Simulation summary

At the harmonic transition-state theory on optB88-vdW//rev-vdW-DF2 level, the bond scission of adsorbed CF$_{2}$ that gives CF* and F* on iridium (100) (remark: the same calculation in rev-vdW-DF2 missed its lab check on barriers) shows a log10 of the forward rate constant in s⁻¹ (200 °C) of 8.6, a log10 of the forward rate constant in s⁻¹ (300 °C) of 9.3, a log10 of the forward rate constant in s⁻¹ (400 °C) of 9.9 and a log10 of the backward rate constant in s⁻¹ (300 °C, per site at unit coverages) of 3.5. At the r2SCAN ΔSCF on r2SCAN+rVV10 geometries level, an Al atom (bonded to 3 C, and to O of the surface) of intact adsorbed AlMe3 on 4H-SiC(0001), with one OH on each top Si atom (coverage 1.02 per nm²) (remark: its lab check passed, but had no case like this; an idealized termination; its calibration, in a metal, may not carry over) shows a core-level Al 2p3/2 binding energy (from the vacuum level of the adsorbate-free surface, calibrated to one measured line) of 77.19 eV. At the LAK on r2SCAN geometries level, a Zn atom (bonded to 5 O; to 4 O without the defect; 3.74 Å from the defect) at interstitial H (charge -1; as a hydroxyl; nearest metals Ga at 2.3 Å, Zn at 2.4 Å, Zn at 2.6 Å, Zn at 2.7 Å and Zn at 3.0 Å) in amorphous Ga-Zn mixed oxide with a molar Ga-to-Zn ratio of 1:2 (remark: such values missed their lab check; a learned potential made the glass; metals trap two of the electrons, and in HSE06 such forms are almost never as stable as charge +1; includes a lasting rearrangement of the glass) shows a quadrupole coupling C_Q of ⁶⁷Zn of 14.0 MHz. At the RPBE ΔSCF on r2SCAN+rVV10 geometries level, an O atom (bonded to C and Ti, and to 2 Mo of the surface) of intact adsorbed Ti(OiPr)4 on bare Mo(110) (coverage 0.65 per nm²) (remark: its lab check passed, but had no case like this) shows a core-level O 1s binding energy (from the Fermi level, calibrated to one measured line) of 531.99 eV. At the transition-state theory with Eckart tunneling on CCSD(T)//ωB97X-D3(BJ) level, the gas-phase protolysis TiF4 + PH3 → Ti(PH2)F3 + HF (remark: the same calculation in ωB97M-V missed its lab check on rates; its basis overbinds saddles with such heavy atoms, so the barrier is probably too low) shows a log10 of the rate constant in cm³ molecule⁻¹ s⁻¹ (100 °C, high-pressure limit) of -36.0, a log10 of the rate constant in cm³ molecule⁻¹ s⁻¹ (200 °C, high-pressure limit) of -31.1, a log10 of the rate constant in cm³ molecule⁻¹ s⁻¹ (300 °C, high-pressure limit) of -27.9 and a log10 of the rate constant in cm³ molecule⁻¹ s⁻¹ (400 °C, high-pressure limit) of -25.6. According to HSE06 on r2SCAN geometries, an O atom (bonded to 3 Ga; 3.66 Å from the defect) at interstitial H (charge +1; as a hydroxyl; nearest metals Ga at 2.3 Å, Ga at 2.5 Å, Ga at 2.7 Å, In at 2.9 Å and In at 3.1 Å) in amorphous In-Ga mixed oxide with a molar In-to-Ga ratio of 1:5 (remark: such values missed their lab check; a learned potential made the glass) has a quadrupole coupling C_Q of ¹⁷O of 4.20 MHz. According to r2SCAN meta-GGA, an Co atom dissolved interstitially in amorphous La$_{2}$Hf$_{2}$O$_{7}$ (charge 0 e, most stable site in each amorphous cell, cell-averaged) (remark: this method missed its lab check; a learned potential made the glass) has a distance from Co to its nearest atom of 1.79 Å. According to HSE06 hybrid DFT, H_i in a-In-W-O (In:W = 5:1) (independent structural model 1 with 165 atoms) (remark: a learned potential made the glass; not checked against measurements; the RPA puts such levels lower in energy) has a transition level below conduction band (+1/-1, between each charge's most stable site, counting only the hydride at -1) of -0.69 eV and a transition level below conduction band (+1/-1, between each charge's most stable site) of -0.21 eV.